Simulation summary

crystal & symmetry & functional & lowest optical phonon frequency at Γ (imaginary shown as negative) [cm^-1] \\
\hline
Ag$_6$Cu & C2/m & EAM (force field) & 60.04 \\